* NiAs-type scandium monotelluride, biaxially strained by +3% in the (0001) plane, cell otherwise fixed: DFT-PBEsol (remark: doubtful) average Fermi velocity 3.289 10⁵ m/s